Computed values

| Crystal | Space group | System | Functional | Remark | Result |
|---|---|---|---|---|---|
| molecular N2 at an interstitial site in a-Ga-Zn-O (Ga:Zn atomic ratio 1:2) | - | cavity-adjacent position occupied in the 0 charge state by molecular N2, with a 2.50 Å Zn–N bond and the second N uncoordinated by metal, ε_F at the CBM, chemical potential taken from N2 gas | r2SCAN | a learned potential made the glass; not checked against measurements; without dispersion; one site in one model | charged-state formation energy (q = 0) 0.09 eV |
| beta-Si3N4 | P63/m | S on N's site, on the 2c site with 3 Si neighbours at a mean 1.73 Å | r2SCAN with HSE06 band edges | this method missed its lab check | upper limit of the stable charge-state range 1 e; minimum stable charge state -1 e |
| InAs | P63mc | (11-20) prismatic stacking fault, R = 1/2[1-101], 30 Å between successive fault planes | r2SCAN | not checked against measurements; a shift away from the gap comes only from the repetition | theoretical bandgap narrowing 0.028 eV; valence band maximum relative to that of the perfect crystal 0.042 eV; ΔE_c relative to the perfect crystal (positive = higher in energy) 0.014 eV |
| amorphous phase of In-Ga-Zn-O with 1:3:2 cation stoichiometry | - | O atom (of a hydroxyl; neighbours Zn at 1.97 Å (which has 4 O), In at 2.11 Å (6 O); H at 0.984 Å; 0.98 Å from the defect) at interstitial H (charge +1; as a hydroxyl; nearest metals Zn at 2.5 Å, In at 2.7 Å, Zn at 2.8 Å, Ga at 3.0 Å and Zn at 3.0 Å), broadening = 1 eV, energy calibrated to expt. ZnO peak | LAK with a full core hole on r2SCAN geometries | such values missed their lab check; a learned potential made the glass | O K-edge XANES onset energy at σ = 0.25 Mb 533.63 eV; normalized first moment of the O K-edge XAS spectrum over 528–548 eV 539.15 eV; O K-edge XAS peak position (only peak) 538.7 eV |
| monoclinic (P21/c) HfO2 with Sc on 6.25% of the cation sites and compensating vacancies on 1.56% of the O sites | - | clamped to the polar phase's (001) plane at -2% biaxial strain, in its own lowest orientation, one quasi-random Hf30Sc2O63 cell | r2SCAN+rVV10 | - | ρ 10.072 g/cm^3; effective infrared-active mode frequency 365 cm^-1 |
| gas-phase proton-transfer reaction Rh(CH2CHCH2)3 + HI → Rh(CH2CHCH2)2I + CH3CHCH2 | - | - | PW6B95-D3(BJ)//ωB97X-D3(BJ) | the same calculation in ωB97M-V missed its lab check on activation energies | H(TS) − H(separated reactants) at 298 K on the singlet (S = 0) surface 22.7 kJ/mol |
| the gas-phase dissociative ionization e⁻ + SiPh(OMe)2 → Si(OMe)2 + Ph⁺ + 2 e⁻ | - | - | B2GP-PLYP-D3(BJ)//ωB97X-D3(BJ) | not checked against measurements | thermodynamic threshold energy at 0 K 10.37 eV |
| the gas-phase reaction CH3NCH2 → CH2N + CH3 | - | - | rev-vdW-DF2//PBE0-D3(BJ) | - | ΔH_rxn at 298 K 307.0 kJ/mol |
| hydroxylated anatase-phase TiO2 (001), terminal OH site density 4.7 per nm² | - | reaction O-Ti(OiPr)3* + H2O → O-Ti(OH)(OiPr)2* + iPrOH (co-reactant's ligand exchange; following O-H* + Ti(OiPr)4 → O-Ti(OiPr)3* + iPrOH; the grafted Ti is bonded to one O and one OH of the surface), surface supercell of 1.28 nm² | rev-vdW-DF2//r2SCAN+rVV10 | r2SCAN+rVV10 missed its lab check on barriers; a higher saddle may lie on the way; a lower path may exist; other bonds change too; the saddle covers only a later part of the step | E_a (relative to the adsorbed state) 0.51 eV; TS energy vs. separated reactants -0.06 eV; E_b,rev referenced to the adsorbed products 0.03 eV; overall barrier height, largest energy difference between any state and a later, higher one, counting desorption 0.91 eV |
| formation of InCl3⁺, InCl3 and 2 outgoing electrons by electron impact on gas-phase [InCl3]2 | - | - | B2GP-PLYP-D3(BJ)//ωB97X-D3(BJ) | not checked against measurements | thermodynamic threshold energy at 0 K 12.42 eV |
| graphite(0001) slab | - | one impact of a neutral 14 eV Ar atom, incident axis tilted 45° from the surface normal, two top-layer C atoms 1.47 and 0.92 Å off axis, slab T = 0 K, depth from the top host atom (+ below, − above) | r2SCAN molecular dynamics | one trajectory, not a mean | E_k(slab) after 58.3 fs 3.24 eV; E_k(slab) after 70.5 fs 3.70 eV; E_k(slab) after 82.5 fs 3.40 eV; E_k(slab) after 94.5 fs 3.83 eV; E_k(slab) after 106.4 fs 3.25 eV; E_k(slab) after 147.2 fs 3.44 eV |
| gaseous SiMe3(acac) | - | name: (acetylacetonato)trimethylsilane | binary-encounter-Bethe (BEB) theory on Hartree-Fock orbitals with an ωB97M-V threshold | not checked against measurements | Maxwellian-averaged ionization rate coefficient at an electron temperature of 2 eV 4.3e-16 m³/s; Maxwellian-averaged ionization rate coefficient at an electron temperature of 3 eV 3.6e-15 m³/s; Maxwellian-averaged ionization rate coefficient at an electron temperature of 5 eV 2.6e-14 m³/s; Maxwellian-averaged ionization rate coefficient at an electron temperature of 10 eV 1.5e-13 m³/s |
| amorphous phase of In-Ga-Zn-O with 2:1:2 cation stoichiometry | - | O atom (bonded to 1 In and 3 Zn; 3.14 Å from the defect) at an O vacancy (charge 0; the missing O was bonded to 2 In and 2 Zn; nearest metals Zn at 1.8 Å, In at 1.9 Å, Zn at 2.2 Å, In at 2.5 Å and In at 2.9 Å) | r2SCAN | such values missed their lab check; a learned potential made the glass; it may ionize in a larger cell | ¹⁷O quadrupole coupling constant (C_Q) -1.87 MHz; EFG asymmetry parameter η 0.62 |
| H_i in the interfacial region of SiO2 on Si(111) | - | 2.0 Å into the amorphous SiO2 from interface 2, bonded to 1 O at charge +1, bonded to 1 H at charge -1, Fermi level at the VBM of Si, against H2 molecules | HSE06 | one site in one model; not checked against measurements | ΔH_f (q = +1) 0.45 eV |
| gaseous TiF3 | - | name: titanium trifluoride | ωB97M-V//ωB97X-D3(BJ) | - | Ti 3d component of the MO emptied upon vertical ionization 74 %; Ti 4s component of the MO emptied upon vertical ionization 15 %; F 2p component of the MO emptied upon vertical ionization 5 %; fraction of the vertically ionized orbital outside the occupied free-atom shells 6 %; r_rms (ionized orbital, vertical ionization) 1.1 Å |
| (CH3)3CN loss from MoO((CH3)3CN)* to give MoO* + (CH3)3CN* on molybdenum (111) | - | - | rev-vdW-DF2 | - | length of the breaking Mo-N bond in the transition state 3.19 Å; magnitude of the TS imaginary frequency with the slab atoms held fixed 26 cm^-1; net Bader charge of the adsorbate at the transition state -1.47 e; zero-point energy contribution to the forward activation barrier -0.03 eV |